Computed values

We ran rev-vdW-DF2 on Al2SSe (R3m) and found that its minimum optical phonon frequency ω_min at the Γ point (imaginary modes negative) is 74.45 1/cm.